formula & system & functional & remark & shortest O–host distance [Å] & coordination number of O \\
\hline
excess oxygen atom in a-W$_{64}$B$_{20}$N$_{16}$ & mean over cells, at the highest saddle of the easiest endless path & r2SCAN & a learned potential made the glass & 1.96 & 3.3 \\